Crystal & Space group & System & Theory & Result \\
\hline
dinickel silicide (Ni$_{2}$Si) & Pnma & Ca diffusion via vacancies, replacing nickel, paired with a nickel vacancy, b the shortest and c the longest axis & DFT (r2SCAN) & Q$_{Bader}$(Ca), lowest-energy state 1.18 e; local magnetic moment on Ca in the most stable configuration 0 Bohr magnetons; ΔV$_{rel}$ (ground state) 10.2 Å³; nearest calcium-nickel separation in the lowest-energy state 2.63 Å; nearest calcium-silicon separation in the lowest-energy state 2.65 Å \\
titanium disilicide (TiSi$_{2}$) & Fddd & Ca diffusion via vacancies, replacing silicon, with a silicon-site vacancy as its partner, axes labelled in order of increasing length a, b, c & DFT (r2SCAN) & net Bader charge of the Ca atom in the transition state 1.05 e; local magnetic moment on Ca in the transition state 0 Bohr magnetons; relaxation volume ΔV$_{rel}$ at the transition state 15.9 Å³; closest Ca-Ti contact in the saddle-point configuration 2.69 Å; closest Ca-Si contact in the saddle-point configuration 2.75 Å \\
titanium silicon carbide (Ti$_{3}$SiC$_{2}$) & P6$_{3}$/mmc & Ca diffusion via vacancies, substitutional on the Si site, paired with V_Si & DFT (r2SCAN) & Q$_{Bader}$(Ca), lowest-energy state 0.92 e; local magnetic moment on Ca in the most stable configuration 0 Bohr magnetons; ΔV$_{rel}$ (ground state) 10.2 Å³; nearest calcium-titanium separation in the lowest-energy state 2.80 Å; nearest calcium-silicon separation in the lowest-energy state 3.05 Å; nearest calcium-carbon separation in the lowest-energy state 3.61 Å \\
m-hafnium oxide & - & Ca-F pair (Ca$_{Hf}$–F$_{i}$), charge -3, atom: Ca with 7 O at 2.23 to 2.47 Å and 1 F at 2.47 Å, part of the defect & DFT (r2SCAN) & QTAIM atomic charge of Ca in the ground state 1.58 e \\
single Ca adatom on a free-standing pristine 1T-ZrS$_{2}$ monolayer & - & at its landing site & r²SCAN+rVV10 & net Bader charge of Ca 1.53 e; closest Ca–S distance 2.60 Å \\
monoclinic gallium oxide & - & Al-Ca pair (Al$_{Ga}$–Ca$_{Ga}$), charge -1, on the Ga site with 6 O at 1.94 to 2.07 Å, atom: Ca with 6 O at 2.16 to 2.32 Å, part of the defect & DFT (r2SCAN) & QTAIM atomic charge of Ca in the ground state 1.55 e \\